1. N on O's site in amorphous InGaZnO4, charge +1, as N bonded to an O, with O bonded to Ga at 1.99 Å, Zn at 2.34 Å, Zn at 2.47 Å, and N bonded to Ga at 1.94 Å, In at 2.16 Å, In at 2.23 Å: r²SCAN (remark: a learned potential made the glass) length of the O–N bond 1.525 Å, ω_max of the defect (harmonic, host fixed) 760 cm-1, QTAIM charge of that O atom -0.86 e, QTAIM charge of that N atom -0.91 e